According to PBE, PbTi₂SnO₆ (P4/mmm, tetragonal) (at p = 3 GPa) has a hole eff. mass (directional harmonic avg.) of 0.402 m_e.